{"compound": "GaN", "system": "native N interstitial adjacent to a native N interstitial, charge +1, C1 symmetry, atom: the other of the defect's two N, with 2 N and 1 Ga as neighbours", "method": "DFT-r2SCAN", "on-site IFC along the stiffest principal axis (rest of the lattice fixed) [eV/Å²]": 55.8, "on-site force constant along the intermediate principal axis (all other atoms fixed) [eV/Å²]": 42.5, "smallest eigenvalue of the on-site force-constant matrix with all other atoms held fixed [eV/Å²]": 6.06}